Calculated properties

r2SCAN meta-GGA gives InGaBAlP4 (space group Pm) (under uniaxial strain of -1.2% in the [001] direction) (remark: without LO-TO splitting) a highest Γ-point phonon frequency of 635 cm⁻¹.
PET-MAD-S 1.6 (machine-learned potential) predicts that ScGa5InN7 (space group R3m) has a heat of formation of -0.71 eV/atom.
r2SCAN meta-GGA predicts that Zn4Se3Te (space group Pmm2) (remark: without LO-TO splitting) has a highest Γ-point phonon frequency of 220 cm⁻¹.
r2SCAN+rVV10 gives GaRuSr2 (space group R3m) an electronic DOS in a window of about ±0.2 eV centered on the Fermi energy of 0.781 states/eV per atom and a Fermi velocity averaged over the Fermi surface of 3.911 10⁵ m/s.
LDA+SOC gives Sn2Ir2Ba (space group I4/mmm) an electronic DOS in a window of about ±0.2 eV centered on the Fermi energy of 0.342 states/eV per atom.
r2SCAN meta-GGA predicts that Li2RbPS4 (space group I-42m) has a cell parameter a of 6.590 Å, a cell parameter along the c axis of 8.307 Å, a ρ of 2.380 g cm⁻³, a nearest-neighbor distance averaged over all atoms of 2.329 Å and a ⟨dNN⟩ for S of 2.053 Å.
r2SCAN meta-GGA predicts that InPt2Mg (space group P4/mmm) has a ρph(300 K) in the ab plane of 5.166 micro-ohm cm, a 300 K lattice-scattering resistivity along c of 2.684 micro-ohm cm, an electron-phonon mass enhancement parameter λ of 0.178 and an electron mean free path (EMFP) at 300 K of 34.51 nm.
r2SCAN meta-GGA gives AgInGa4Te2S2Se4 (space group P2) a calculated bandgap of 0.80 eV.
DFT-LDA predicts that Pt2AgAu5 (space group I4/mmm) has a mean atomic volume of 16.1 Å³ per atom.
DD-RSH-CAM gives 2H-WS2 (space group P63/mmc) (+0.75% biaxial strain in the (0001) plane) a calculated bandgap of 1.53 eV. In the lab, unstrained WS2 (P63/mmc) shows a band gap of 1.35 eV (indirect, bulk).
MACE-MPA-0 (machine-learned potential) gives In3Ru (space group P4_2/mnm) (under uniaxial strain of +2.4% in the [110] direction) a lowest Γ-point phonon frequency excluding acoustic modes (imaginary reported as negative) of 48.99 cm⁻¹.
r2SCAN meta-GGA gives In2SMoO8 (space group Cmmm) (remark: doubtful) a lowest Γ-point phonon frequency excluding acoustic modes (imaginary reported as negative) of -239.7 cm⁻¹.
DFT (PBEsol) predicts that ScAgO2 (space group P6_3/mmc) has a mean atomic volume of 13.6 Å³ per atom.
DFT (PBEsol) gives HfNb2Mo3 (space group Cmmm) (on the lattice of TiNb2Mo3) (remark: without LO-TO splitting) a highest Γ-point phonon frequency of 254 cm⁻¹.
rMS-RPBEl gives NiPdMg2 (space group P4/mmm) a calculated bandgap of 0.00 eV.
DFT (PBEsol) predicts that Pd3Zn (space group Pmmm) has an electron-phonon mass enhancement parameter λ of 0.229 and an electron mean free path (EMFP) at 300 K of 12.94 nm.